Calculated properties

crystal & symmetry & method & computed band gap Eg [eV] \\
\hline
NbPt₂S₅Se & P3m1 & HSE06+D3(BJ) & 0.00 \\